Computed values

## PtPdTi2Si4 (Pm, #6)
MACE-MPA-0 (machine-learned potential) results
remark: doubtful: it relaxed to a cell whose proportions differ from the given one's by over 8%
lowest zone-center optical phonon frequency (negative if imaginary): 75.34 cm⁻¹

## ZnCd2MgTe4 (Pm, #6)
PET-OMAD-S (machine-learned potential) results
lowest zone-center optical phonon frequency (negative if imaginary): 29.10 cm⁻¹